DFT results

We ran rev-vdW-DF2 on MoO₂Cl adsorbed on Si-terminated t-MoSi₂(112) (remark: this method missed its lab check; the surface itself rearranges) and found that its adsorption energy (negative if bound) is -4.80 eV and its formation energy (against Mo(s), HCl(g), H2O(g) and H2(g)) is -3.02 eV. When trisilylamine adsorbed on Ir(111), with a quarter layer of O in fcc hollows (2×2) (coverage 0.98 × 10¹⁴ cm⁻², molecular state) is calculated with rev-vdW-DF2 (remark: not checked against measurements; at best metastable, as a reacted form is lower in r2SCAN+rVV10), the adsorption energy (negative if bound) is -0.63 eV.